r2SCAN+rVV10 predicts that CsZnAs (space group P-6m2) has an electron eff. mass (ab plane) of 0.082 m_e and an electron effective mass along [001] of 0.32 m_e.

r2SCAN+rVV10 gives KLaPaS₄ (space group Imma) a m_e* along b of 0.97 m_e, an electron effective mass along [001] of 2.5 m_e and an electron effective mass along the a axis of 3.1 m_e.

r2SCAN+rVV10 predicts that Cs₃Nd₂ScTe₆ (space group C2/m) has an effective mass m_n* for electrons 2° away from the a axis of 0.47 m_e, a m_e* along b of 0.48 m_e and an electron effective mass along a direction 2° from the reciprocal axis c* of 0.74 m_e.

r2SCAN+rVV10 predicts that BaMnGeS4 (space group Fdd2) has a m_e* along b of 1.4 m_e, an electron effective mass along [001] of 1.8 m_e and an electron effective mass along the a axis of 2.4 m_e.

DFT-r2SCAN predicts that Cs2NaMn(CN)6 (space group P21/c) has a m_e* along b of 11 m_e and an effective mass m_n* for electrons 11° away from the a axis of 22 m_e.

DFT-r2SCAN predicts that RbTlSbF₅ (space group Cmcm) has a m_e* along b of 0.61 m_e, an electron effective mass along the a axis of 0.95 m_e and an electron effective mass along [001] of 1.6 m_e.

r2SCAN+rVV10 predicts that C₆H₈N₁₂Zn (space group P-1) has an effective electron mass at 31° to the [1−11] direction of 3.9 m_e, an electron effective mass at 15° from the normal to the ac plane of 9.1 m_e and a conduction-band effective mass at 14° from the c axis of 12 m_e.

r2SCAN+rVV10 predicts that AsSBr (space group P21/c) has a m_e* along b of 0.70 m_e, an effective mass m_n* for electrons 4° away from the a axis of 0.81 m_e and an electron effective mass along a direction 4° from the reciprocal axis c* of 1.3 m_e.